First-principles data

the reactant complex of the gas-phase protolysis Hf(N(CH3)2)4 + N2H4 → Hf(N(CH3)2)3(NH2NH) + HN(CH3)2, singlet | ωB97X-D3(BJ) | H-N distance (bond that the reaction forms) 2.23 Å | H-N Mayer bond order (bond that the reaction forms) 0.00
one Mg adatom on TiN(111) fully covered with NH at the bulk-continuation N sites | transition-state theory on RPBE with r2SCAN+rVV10's prefactor (remark: the same calculation in r2SCAN+rVV10 missed its lab check on barriers; an idealized termination) | rate per path of hopping in the easiest direction (25 °C) 6000 s⁻¹ | rate per path of hopping in the easiest direction (100 °C) 400000 s⁻¹ | rate per path of hopping in the easiest direction (250 °C) 4.9e+07 s⁻¹ | rate per path of hopping in the easiest direction (400 °C) 7e+08 s⁻¹
low quartz (SiO2), germanium–copper complex (Ge_Si–Cu_i), charge +2, spin 1/2, about C1 symmetry, nucleus: Ge with 4 O at 1.68 to 1.81 Å, part of the defect, 2.84 Å from the atom with the most spin | HSE (remark: the isotropic part lacks core polarization) | isotropic ⁷³Ge hyperfine coupling a 1.91 MHz | axial ⁷³Ge hyperfine coupling b (A∥ = a + 2b) 0.07 MHz
N dangling bond (two Si back-bonds) carrying added F in the interface region of Si3N4 on polar Al0.25Ga0.75N, amorphous Si3N4 on Al0.25Ga0.75N(0001) (metal polarity), interface 1, 3.3 Å into the Si3N4 | HSE (remark: one site in one model; the passivant doesn't stay bonded at the defect; the defect moves or rebonds away from this site) | net spin moment (charge state -1) 1 μB | length of the F atom's shortest bond, to Si (charge state -1) 1.634 Å | intrinsic atomic orbital (IAO) charge of the F atom (charge state -1) -0.54 e | largest Hirshfeld spin of one atom, on N (charge state -1) 0.65 μB
cubic Cu2O in Pn-3m, sodium–hydrogen complex (Na_Cu–H_i), lowest-energy structure taken separately for each charge | HSE (remark: the supercell may bias an open shell's anisotropy; not checked against measurements) | change in formation energy at a hydrostatic volume change of -1.5% (charge 0) 103 meV | change in formation energy at a hydrostatic volume change of +1.5% (charge 0) -105 meV | change in formation energy at -2% biaxial strain in the (001) plane in the most favourable orientation (charge 0) -15 meV | change in formation energy at +2% biaxial strain in the (001) plane in the most favourable orientation (charge 0) -77 meV | change in formation energy at -1% strain under uniaxial stress along [110] in the most favourable orientation (charge 0) -17 meV | change in formation energy at +1% strain under uniaxial stress along [110] in the most favourable orientation (charge 0) -22 meV
antiparallel MgI2 homobilayer with the stacking sequence AbC AcB, anion positions in capital letters, lowest atomic plane first | rev-vdW-DF2 (remark: not checked against measurements) | valence band maximum relative to the vacuum above -6.523 eV | conduction band minimum relative to the vacuum above -3.020 eV
MgCl2(10-14), reaction Mg(dmpe)* + 2 Cl* → Mg vacancy + MgCl2(dmpe)(g) (dmpe = 1,2-bis(dimethylphosphino)ethane) at a top Mg atom (originally bonded to 5 Cl), cell area 1.56 nm² | r2SCAN+rVV10 (remark: not checked against measurements) | desorption energy of the etch product 3.35 eV
second intermediate in the aqueous cleavage of the Si-Ge bond of Si(GeH3)(OH)2-GeH3 (a cluster model of SiGe) by water, 4 further explicit waters, in pure water, associative path; at this point: with the bond broken and a new group on the center | B3LYP-D4/C-PCM | Si-Ge distance (bond to the leaving group) 4.300 Å